{"formula": "MoTa2W3", "sg": "P-3m1", "xc": "GGA-PBEsol", "remark": "without LO-TO splitting", "top optical phonon [cm⁻¹]": 237}